- ordered Zr0.5Ti0.5SiO4 (P1): GGA-PBE (remark: doubtful: it includes the strain energy of another functional's geometry) mixing energy relative to TiSiO4 and ZrSiO4 in the C2 structure 3.780 meV per atom